DFT results

## ordered In$_{2.5}$Ga$_{0.5}$N$_2$As (Cm), neutral V$_{In}$ (site 2 of 5), supercell size: 24 atoms
r²SCAN+SOC results
electronic density of states near the Fermi level (within about 0.4 eV): 0.184 states/eV per atom